Calculated properties

gaseous Rh(MeCp)(C4H6), name: (butadiene)(methylcyclopentadienyl)rhodium
functional: G0W0@ωB97X-D3(BJ)//ωB97X-D3(BJ)
remark: not checked against measurements
binding energy of occupied level 13 (counted from the highest, with levels of like energy grouped): 14.9 eV
binding energy of occupied level 14 (counted from the highest, with levels of like energy grouped): 16.5 eV
binding energy of occupied level 15 (counted from the highest, with levels of like energy grouped): 16.8 eV
binding energy of occupied level 16 (counted from the highest, with levels of like energy grouped): 17.5 eV
binding energy of occupied level 17 (counted from the highest, with levels of like energy grouped): 18.0 eV
binding energy of occupied level 18 (counted from the highest, with levels of like energy grouped): 20.3 eV

gaseous Fe(CO)3(PH3), name: tricarbonyl(phosphine)iron
functional: G0W0@ωB97X-D3(BJ)//ωB97X-D3(BJ)
remark: not checked against measurements; a ground state's spin is unsure
binding energy of occupied level 13 (counted from the highest, with levels of like energy grouped): 15.5 eV
binding energy of occupied level 14 (counted from the highest, with levels of like energy grouped): 15.8 eV
binding energy of occupied level 15 (counted from the highest, with levels of like energy grouped): 18.3 eV
binding energy of occupied level 16 (counted from the highest, with levels of like energy grouped): 18.7 eV
binding energy of occupied level 17 (counted from the highest, with levels of like energy grouped): 22.1 eV
binding energy of occupied level 18 (counted from the highest, with levels of like energy grouped): 34.2 eV

gaseous iPr-amd, name: the neutral radical of the N,N'-diisopropylacetamidinato ligand
functional: G0W0@ωB97X-D3(BJ)//ωB97X-D3(BJ)
remark: not checked against measurements
binding energy of occupied level 13 (counted from the highest, with levels of like energy grouped): 14.3 eV
binding energy of occupied level 14 (counted from the highest, with levels of like energy grouped): 14.8 eV
binding energy of occupied level 15 (counted from the highest, with levels of like energy grouped): 15.3 eV
binding energy of occupied level 16 (counted from the highest, with levels of like energy grouped): 15.5 eV
binding energy of occupied level 17 (counted from the highest, with levels of like energy grouped): 15.7 eV
binding energy of occupied level 18 (counted from the highest, with levels of like energy grouped): 16.8 eV

gaseous GeHBr2, name: dibromogermyl radical
functional: G0W0@ωB97X-D3(BJ)//ωB97X-D3(BJ)
remark: not checked against measurements
binding energy of occupied level 13 (counted from the highest, with levels of like energy grouped): 24.7 eV

gaseous W(PF3)3, name: tris(trifluorophosphine)tungsten
functional: G0W0@ωB97X-D3(BJ)//ωB97X-D3(BJ)
remark: not checked against measurements
binding energy of occupied level 13 (counted from the highest, with levels of like energy grouped): 22.2 eV
binding energy of occupied level 14 (counted from the highest, with levels of like energy grouped): 37.7 eV
binding energy of occupied level 15 (counted from the highest, with levels of like energy grouped): 39.2 eV

gaseous HfMe(NMe2)2, name: bis(dimethylamido)(methyl)hafnium
functional: G0W0@ωB97X-D3(BJ)//ωB97X-D3(BJ)
remark: not checked against measurements
binding energy of occupied level 13 (counted from the highest, with levels of like energy grouped): 15.4 eV
binding energy of occupied level 14 (counted from the highest, with levels of like energy grouped): 15.5 eV
binding energy of occupied level 15 (counted from the highest, with levels of like energy grouped): 16.0 eV
binding energy of occupied level 16 (counted from the highest, with levels of like energy grouped): 19.9 eV
binding energy of occupied level 17 (counted from the highest, with levels of like energy grouped): 21.0 eV
binding energy of occupied level 18 (counted from the highest, with levels of like energy grouped): 22.8 eV

gaseous RhCp(CO)(NMe3), name: carbonyl(cyclopentadienyl)(trimethylamine)rhodium
functional: G0W0@ωB97X-D3(BJ)//ωB97X-D3(BJ)
remark: not checked against measurements
binding energy of occupied level 13 (counted from the highest, with levels of like energy grouped): 14.4 eV
binding energy of occupied level 14 (counted from the highest, with levels of like energy grouped): 14.5 eV
binding energy of occupied level 15 (counted from the highest, with levels of like energy grouped): 14.6 eV
binding energy of occupied level 16 (counted from the highest, with levels of like energy grouped): 14.6 eV
binding energy of occupied level 17 (counted from the highest, with levels of like energy grouped): 16.6 eV
binding energy of occupied level 18 (counted from the highest, with levels of like energy grouped): 16.9 eV

gaseous RhCp(C2H4)2, name: (cyclopentadienyl)bis(ethylene)rhodium
functional: G0W0@ωB97X-D3(BJ)//ωB97X-D3(BJ)
remark: not checked against measurements
binding energy of occupied level 13 (counted from the highest, with levels of like energy grouped): 13.9 eV
binding energy of occupied level 14 (counted from the highest, with levels of like energy grouped): 14.3 eV
binding energy of occupied level 15 (counted from the highest, with levels of like energy grouped): 14.3 eV
binding energy of occupied level 16 (counted from the highest, with levels of like energy grouped): 14.9 eV
binding energy of occupied level 17 (counted from the highest, with levels of like energy grouped): 16.0 eV
binding energy of occupied level 18 (counted from the highest, with levels of like energy grouped): 17.6 eV

gaseous SiF3O, name: trifluorosiloxy radical
functional: G0W0@ωB97X-D3(BJ)//ωB97X-D3(BJ)
remark: not checked against measurements
binding energy of occupied level 13 (counted from the highest, with levels of like energy grouped): 33.0 eV
binding energy of occupied level 14 (counted from the highest, with levels of like energy grouped): 38.5 eV
binding energy of occupied level 15 (counted from the highest, with levels of like energy grouped): 39.4 eV

gaseous BCl2(NH3), name: amminedichloroboron
functional: G0W0@ωB97X-D3(BJ)//ωB97X-D3(BJ)
remark: not checked against measurements
binding energy of occupied level 13 (counted from the highest, with levels of like energy grouped): 31.1 eV

gaseous BCl3(thf), name: trichloro(tetrahydrofuran)boron
functional: G0W0@ωB97X-D3(BJ)//ωB97X-D3(BJ)
binding energy of occupied level 13 (counted from the highest, with levels of like energy grouped): 16.8 eV
binding energy of occupied level 14 (counted from the highest, with levels of like energy grouped): 18.5 eV
binding energy of occupied level 15 (counted from the highest, with levels of like energy grouped): 19.4 eV

gaseous BCl2(NiPr2), name: dichloro(diisopropylamino)borane
functional: G0W0@ωB97X-D3(BJ)//ωB97X-D3(BJ)
binding energy of occupied level 13 (counted from the highest, with levels of like energy grouped): 15.2 eV
binding energy of occupied level 14 (counted from the highest, with levels of like energy grouped): 15.8 eV
binding energy of occupied level 15 (counted from the highest, with levels of like energy grouped): 16.6 eV
binding energy of occupied level 16 (counted from the highest, with levels of like energy grouped): 17.2 eV
binding energy of occupied level 17 (counted from the highest, with levels of like energy grouped): 19.4 eV